We ran PBE0 on ScInN2 [P-4m2] (remark: doubtful: it includes the strain energy of another functional's geometry) and found that its energy of mixing ΔE_mix (reference states: ScN and InN, both in space group F-43m) is -4.791 meV per atom.